According to a fit to the RPA's screening (on r²SCAN's bands), LiBa₄SbTe₃ [No. 156] has a range-separation parameter μ of 1.13 Å⁻¹.